Calculated properties

[DFT-r2SCAN] MnAl4, thin (110)-oriented layer, t_film ≈ 9 Å, surface ∥ parent {210}_cubic, outermost Al → In (remark: doubtful): work function φ = 4.4 eV
[r²SCAN+SOC] ordered W0.1Mo0.9 [P4/mmm], (110) surface, film 8.9 angstroms in thickness: work function φ = 4.6 eV
[rVV10] TiSnS3Se [Cm], sheet, 1 layer (remark: doubtful): work function φ = 6.2 eV
[DFT-PBEsol] Ti2Co3Al [Cmmm], (100) surface, film 8.2 angstroms in thickness: work function φ = 4.6 eV